Calculated properties

Within r²SCAN, an Ar interstitial defect (Arᵢ) in orthorhombic zirconium disilicide (ZrSi₂) (#63) (a further low-energy defect structure, host Si dislodged to an off-lattice position by Ar taking its site, 2 Zr and 7 Si around the Ar atom, which lies 0.66 Å from the closest ideal Si site) is found to have a nearest Ar–Zr separation of 2.47 angstrom and a nearest Ar–Si separation of 2.65 angstrom.
Within r2SCAN with HSE06 band edges, Ru on Mg's site in MgZn3Se4 (P-43m) (an ordered alloy) (remark: less sure for a partly filled d or f shell; the host's gap may be too narrow) is found to have a (+1/+2) double donor level above the valence band of 0.76 eV, a (+1/+2) double donor level below the conduction band of 1.88 eV, a (0/+1) donor level above the valence band of 1.20 eV, a donor ionization energy (0/+1) of 1.44 eV, an acceptor ionization energy (-1/0) of 2.00 eV and a (-1/0) acceptor level below the conduction band of 0.64 eV.
Within r2SCAN+rVV10, the reaction O-AlBr2* + NH3 → O-AlBr(NH2)* + HBr (co-reactant's ligand exchange; following O-H* + AlBr3 → O-AlBr2* + HBr; the grafted Al is bonded to one O and one OH of the surface) on α-cristobalite SiO₂(101) surface with 4.9 single silanol groups/nm² (1.63 nm² surface cell) (remark: other bonds change too) is found to have a zero-point energy correction to the reaction energy (separated reactants to separated products) of 0.01 eV.
an N dangling bond plus added H (two Si back-bonds) near the Si₃N₄/Al₀.₂₅Ga₀.₇₅N polar-face interfaces (2.6 Å into amorphous Si₃N₄ from interface 2 (N face, (0001̄), of Al₀.₂₅Ga₀.₇₅N)) was studied in HISS (remark: one site in one model; a lower structure may be missing; a form with H as a separate proton is probably lower; not checked against measurements), where its dissociation energy for release of a free H atom, defect charge q = 0 in both initial and final states equals 4.29 eV and its binding energy relative to an isolated H atom (positive if bound) with the Fermi level at the valence band maximum of Al₀.₂₅Ga₀.₇₅N equals 1.80 eV.